Computed values

compound  case  method  remark  harm. freq. [cm-1]
α-cristobalite SiO2(101) with 4.9 single silanols per nm²  band of the Si-O stretch of OH bonded to Si (mixed with the motion of the slab's own bonds; the higher in wavenumber of 2 such; one mode per cell) at the reacting site after the step Ge-O-H* + HfCl4 → Ge-O-HfCl3* + HCl (earlier: GeCl4 binds at O-H and loses Cl as HCl, then H2O replaces the grafted group's Cl with OH, releasing HCl (three times)), 1.6 nm² cell  DFT-PBEsol  such values missed their lab check in r2SCAN+rVV10; the product may have lower forms  973